First-principles data

Calculations on La₃Pd₃O₁₁ (No. 201) with r2SCAN yield a volume of 12.4 Å³/atom.